Calculated properties

Formula & Space group & Case & Functional & Surface energy [J/m²] & observed \\
\hline
CsSmMnSe$_3$(021) surface & Cmcm & a half-occupied layer of Sm termination above Se & r2SCAN+rVV10 & 0.66 & - \\
PtAuIn2 & P-3m1 & (10-11) surface, ending in half a plane of Pt over In & r2SCAN & 1.05 & - \\
Hf5Si3 & P63/mcm & (0001) surface, ending in half a plane of Hf over Hf3Si3 & r2SCAN & 2.05 & - \\
Ti$_2$VIr(100) surface & Ama2 & a half-occupied layer of Ti termination above TiVIr & r2SCAN & 2.40 & - \\
Ba$_4$Si$_3$Br$_2$(10-1) surface & P2$_1$/c & Ba termination above Ba and Br & r2SCAN+rVV10 & 0.62 & - \\
BiCu3Se4 & I-42m & (102) surface, ending in Se over BiCu3Se2 & r2SCAN & 0.28 & - \\
PrNi(010) surface & Cmcm & Pr termination above Ni & r2SCAN & 0.70 & - \\
Ga$_7$AlO$_{12}$(001) surface & P-1 & O termination above 2 Ga, O and 2 O & r2SCAN & 1.71 & - \\
barium monosilicide (BaSi) & Cmcm & (001) facet, BaSi termination above BaSi & r2SCAN & 0.51 & - \\
Th2S3-type titanium sesquioxide(101) surface & Pnma & O termination above O and TiO & r2SCAN+U & 1.46 & - \\
Ca7NbSi2N9 & P21/m & (111) surface, ending in N over 5 Ca & r2SCAN & 1.11 & - \\
Ho$_3$CuSiS$_7$(11-20) surface & P6$_3$ & Ho termination above HoS & r2SCAN & 0.92 & - \\
Ca$_2$PdAl$_3$(10-11) surface & P6$_3$/mmc & a half-occupied layer of Pd termination above Al & r2SCAN & 1.09 & - \\
Te$_2$SO$_7$(110) surface & Pmn2$_1$ & 2 O termination above O & r2SCAN+rVV10 & 0.50 & - \\
A15 Ta$_3$Au(100) surface & - & a half-occupied layer of Ta termination above Ta$_2$Au & r2SCAN & 2.60 & - \\
Bi$_3$AsSe$_3$(100) surface & P2$_1$/m & Se termination above Bi & r2SCAN+rVV10 & 0.27 & - \\
WCoB(100) surface & Pnma & B termination above Co & r2SCAN & 3.95 & - \\
BaIr$_2$Si$_9$(010) surface & C2/c & a half-occupied layer of Si termination above Ba & r2SCAN & 1.22 & - \\
C$_2$H$_5$KN$_3$O$_3$PS$_2$(1-10) surface & P-1 & S termination above a half-occupied layer of H and HN & r2SCAN+rVV10 & 0.20 & - \\
4H-Ge & P63/mmc & (10-10) surface, ending in Ge over 2 Ge & r2SCAN & 1.06 & Ge (Fd-3m): surface energy = 1.06 J/m² ({111} implied) \\
delta′-Ti2N & I41/amd & (101) surface, ending in Ti over TiN & r2SCAN & 2.62 & - \\
SrCu$_4$As$_2$(10-14) surface & R-3m & Cu termination above Cu and SrAs$_2$ & r2SCAN & 0.74 & - \\
EuAuIn4 & Cmcm & (010) surface, ending in half a plane of In over In & r2SCAN & 0.80 & - \\
gunningite (ZnSO$_4$·H$_2$O) & - & (011) facet, O termination above 2 O & r2SCAN & 0.41 & - \\
Mg$_2$RuH$_6$(110) surface & Fm-3m & a half-occupied layer of H termination above Mg$_2$RuH$_2$ & r2SCAN & 0.81 & - \\
rutile-type magnesium hydride(101) surface & - & H termination above Mg & r2SCAN & 0.68 & - \\
cesium tetrabromomanganate(II) (Cs$_2$MnBr$_4$) & Pnma & (100) facet, Cs termination above 2 Br, Br, Mn and Cs & r2SCAN+U+rVV10 & 0.28 & - \\
TiSi2-type titanium digermanide(010) surface & - & Ge termination above Ti & r2SCAN & 1.31 & - \\
Sc2IrO6 & P42/mnm & (001) surface, ending in Sc over 2 O & r2SCAN & 1.54 & - \\
titanium oxysulfate (TiO(SO$_4$)) & Pnma & (101) facet, O termination above 2 O and S & r2SCAN & 0.76 & - \\
SrCaO$_2$(10-17) surface & R-3m & a half-occupied layer of Sr termination above O & r2SCAN & 1.04 & - \\
YAl3N4 & Cm & (010) surface, ending in YAl3N4 over YAl3N4 & r2SCAN & 1.16 & - \\